r2SCAN meta-GGA run on AlHf4C2Sb (space group P-6m2) finished: DOS(E_F) (with SOC) = 0.30 per eV per atom